{"formula": "InAsS", "sg": "P21/m", "xc": "HSE06", "calculated band gap with spin-orbit coupling [eV]": 0.00}
{"formula": "Ti3Ni4Al2", "sg": "P-3m1, No. 164", "xc": "r²SCAN", "interband ε2 (0.5 eV)": 83, "interband ε2 (0.75 eV)": 49, "interband ε2 (1 eV)": 33, "interband ε2 (1.25 eV)": 31, "interband ε2 (1.5 eV)": 25, "interband ε2 (2 eV)": 18}
{"formula": "AgMg5Se6", "sg": "C2/m, No. 12", "xc": "r²SCAN", "field gradient Vzz (Ag) [×10²¹ V/m²]": -3.85, "field gradient's asymmetry (Ag)": 0.12}
{"formula": "BiMg2O4", "sg": "C2/m, No. 12", "xc": "r²SCAN", "formation energy [eV per atom]": -2.1}
{"formula": "SrRhAl6", "sg": "P4/mmm", "xc": "r²SCAN", "absorption of a small sphere in water (400 to 700 nm) [μm²/μm³]": 17, "absorption of a small sphere in water (700 to 1350 nm) [μm²/μm³]": 6.1}
{"formula": "Mg3N2", "sg": "P63/mmc, No. 194", "xc": "r²SCAN", "hole mass (in the ab plane) [m_e]": 2.4, "hole mass (along c) [m_e]": 48}
{"formula": "Ba3LaO4", "sg": "C2/m", "xc": "r²SCAN", "field gradient Vzz (La) [×10²¹ V/m²]": 9.56, "field gradient's asymmetry (La)": 0.41, "quadrupole coupling size (La) [MHz]": 47.6, "highest NQR line (La) [MHz]": 10.0}
{"formula": "SrNiRhAs2", "sg": "I-4m2", "xc": "r²SCAN", "width of hyperbolic range [eV]": 0.00, "mean interband ε2 from 800 to 2500 nm": 24}